{"formula": "CsLiGa2I8", "sg": "R-3", "xc": "r²SCAN+rVV10", "nearest neighbours (Ga–I) [Å]": 2.55, "nearest neighbours (Li–I) [Å]": 3.00, "nearest neighbours (Cs–I) [Å]": 4.13}
{"formula": "KHg2Cl5", "sg": "Cmcm", "xc": "r²SCAN+rVV10", "electrons per atom (filled shells, K 3p)": 6.0, "band centre from the valence band top (filled shells, K 3p) [eV]": -11.85, "electrons per atom (filled shells, Hg 5d)": 10, "band centre from the valence band top (filled shells, Hg 5d) [eV]": -5.30, "electrons per atom (filled shells, Cl 3p)": 5.6, "band centre from the valence band top (filled shells, Cl 3p) [eV]": -1.64}
{"formula": "α-PbO2-type MnF2", "xc": "hybrid DFT (HSE06)", "calculated band gap [eV]": 4.86, "lab value": "MnF2 (phase not stated): band gap 9.9 eV (polymorph uncertain)"}
{"formula": "Cu2HfTeSe2", "sg": "C2/m", "xc": "DFT (r2SCAN)", "nearest neighbours (Cu–Se) [Å]": 2.40, "nearest neighbours (Hf–Se) [Å]": 2.54, "nearest neighbours (Cu–Te) [Å]": 2.59}
{"formula": "Y2GeTe4", "sg": "C2/m", "xc": "r²SCAN+rVV10", "electrons per atom (filled shells, Te 5p)": 4.5, "band centre from the valence band top (filled shells, Te 5p) [eV]": -1.96}
{"formula": "BaCa2Ga2Al3", "sg": "P63/mmc", "xc": "DFT (r2SCAN)", "mean Bader basin volume (Ba) [Å³]": 28.9, "mean Bader basin volume (Ca) [Å³]": 15.3, "mean Bader basin volume (Ga) [Å³]": 34.8, "mean Bader basin volume (Al) [Å³]": 21.7}
{"formula": "Na3RhF6", "sg": "P21/c", "xc": "DFT (r2SCAN)", "nearest neighbours (Rh–F) [Å]": 1.98, "nearest neighbours (Na–F) [Å]": 2.20}
{"formula": "V4AlC2S", "sg": "P-6m2", "xc": "DFT (r2SCAN)", "elastic constant (C11) [GPa]": 357, "elastic constant (C12) [GPa]": 82.3, "elastic constant (C13) [GPa]": 128, "elastic constant (C33) [GPa]": 333, "elastic constant (C44) [GPa]": 156}
{"formula": "Li5NIBr", "sg": "Imm2", "xc": "DFT (r2SCAN)", "nearest neighbours (Li–N) [Å]": 1.90, "nearest neighbours (Li–Br) [Å]": 2.77, "nearest neighbours (Li–I) [Å]": 2.80}
{"formula": "ScCoZn", "sg": "Imma", "xc": "DFT (r2SCAN)", "elastic constant (C44) [GPa]": 64.8, "elastic constant (C55) [GPa]": 54.1, "elastic constant (C66) [GPa]": 46.3}
{"formula": "CaSn4", "sg": "Cmcm", "xc": "DFT (r2SCAN)", "interband ε2 (0.5 eV)": 152, "interband ε2 (0.75 eV)": 82, "interband ε2 (1 eV)": 57, "interband ε2 (1.25 eV)": 44, "interband ε2 (1.5 eV)": 34, "interband ε2 (2 eV)": 20}
{"formula": "DyRh3Si2", "sg": "P6/mmm", "xc": "DFT (r2SCAN)", "nearest neighbours (Rh–Si) [Å]": 2.41, "nearest neighbours (Dy–Si) [Å]": 3.17}